Simulation summary

Ag-Al compound Ag5Al2 (space group R-3m, #166), (10-11) surface plane, 10.0 Å film | vdW-DF-C09 (remark: doubtful: the cells may differ in a second way, such as a distortion that only some of them made, so their differences needn't come from the stated change) | near-Fermi-level density of states (DOS, window half-width ≈ 0.2 eV) 0.321 states/eV per atom
TiNbCN (space group C2/m, #12) | r²SCAN+rVV10 | volume 10.4 Å^3/atom
Ti-Nb-W-Ru compound TiNbWRu (space group Pmmm, #47) | r2SCAN | near-Fermi-level density of states (DOS, window half-width ≈ 0.4 eV) 0.602 states/eV per atom
ruthenium platinum oxide RuPtO4 (space group P21/c, #14) | MACE-MPA-0 (machine-learned potential) | lowest Γ-point phonon frequency excluding acoustic modes (imaginary reported as negative) 107.4 cm^-1
InTaO4 (space group Cmmm), neutral O vacancy (next to 1 In and 2 Ta), 24-atom cell | HSE06 | calculated widest DOS gap near the Fermi level E_F 2.534 eV | calculated energy gap between occupied and unoccupied states 2.534 eV
cesium lead chloride CsPb2Cl5 (space group Immm, #71) | r2SCAN | CBM effective mass 0.47 m_e
iron trigallide (space group P42/mnm, #136), Ta-on-Ga substitution (2-fold site), 1 in 24 | HISS | calculated widest DOS gap near the Fermi level E_F 0.481 eV | calculated energy gap between occupied and unoccupied states 0.481 eV
PtN2O2 (space group R-3m, #166), Co-on-Pt substitution, 1 in 7 | LDA+U (remark: doubtful: the moment doesn't fit the electron count, so bands are partly filled on this k-mesh) | total magnetic moment per cell 3.797 μB | maximum local spin moment 2.811 μB
Ir-Pd compound IrPd5 (space group P-6m2, #187) | r2SCAN | volume 14.8 Å^3/atom
TiSn3S6Se2 (space group R-3m, #166), Te-on-Se substitution, 1 in 4 | PBE0 | calculated widest DOS gap near the Fermi level E_F 1.422 eV | calculated energy gap between occupied and unoccupied states 1.422 eV
hexagonal YGaO3 (space group P63cm, #185), Ba-on-Y substitution (site 1 of 2), 1 in 6 | WC | calculated widest DOS gap near the Fermi level E_F 2.419 eV | calculated energy gap between occupied and unoccupied states 0.000 eV
In4GaAlN3As3 (space group Cm, #8) | r2SCAN | nearest-neighbor distance averaged over Ga atoms 1.949 Å | nearest-neighbor distance averaged over In atoms 2.268 Å